Within rev-vdW-DF2 on r²SCAN+rVV10 geometries, one CO molecule in densified amorphous SiO2 network (in the ring of 9 Si and 9 O forming one cell's limiting constriction, whose centre lies 2.03 Å from the nearest atom of the undistorted network, shortest contact 2.32 Å for C···O) (remark: not checked against measurements; the glass is a bond-switching model) is found to have a permeation barrier (highest point on the lowest-barrier path through the glass, relative to the free gas) of 1.33 eV and a migration barrier from the lowest-energy site to the highest saddle point on the most favorable path through the glass of 1.59 eV.
One Kr atom in amorphous SiC:H dielectric whose H atomic fraction is 42% (represented by Si40C44H60) (at the bottleneck found in one amorphous cell, encircled by 9 Si and 9 C atoms, centered 1.42 Å from the closest unperturbed network atom, Kr and H making the closest contact at 2.16 Å) was studied in rev-vdW-DF2 on r²SCAN+rVV10 geometries (remark: not checked against measurements; the glass is a bond-switching model), where its permeation barrier (highest point on the lowest-barrier path through the glass, relative to the free gas) equals 2.77 eV and its migration barrier from the lowest-energy site to the highest saddle point on the most favorable path through the glass equals 3.13 eV.
Within rev-vdW-DF2 on r²SCAN+rVV10 geometries, one NO molecule in amorphous SiN:H network in which H makes up 20% of the atoms (Si44N62H26 cell) (at the bottleneck found in one amorphous cell, encircled by 9 Si and 9 N atoms, centered 1.69 Å from the closest unperturbed network atom, O and H making the closest contact at 1.93 Å) (remark: not checked against measurements; the glass is a bond-switching model; the search can miss sites where the gas takes an electron or reacts; for the intact gas, which may also react with the glass) is found to have a permeation barrier (highest point on the lowest-barrier path through the glass, relative to the free gas) of 0.62 eV.
One CH4 molecule in amorphous carbon-doped silicon oxide (SiCOH) with a methyl/Si molar ratio of two thirds (represented by Si27C18O45H54) (at one supercell's bottleneck, with a closest H–H contact of 2.23 Å and its centre 2.17 Å from the nearest atom of the empty host) was studied in PBE0-D3(BJ) on r²SCAN+rVV10 geometries (remark: not checked against measurements; the glass is a bond-switching model), where its permeation barrier (highest point on the lowest-barrier path through the glass, relative to the free gas) equals 0.14 eV and its migration barrier from the lowest-energy site to the highest saddle point on the most favorable path through the glass equals 0.41 eV.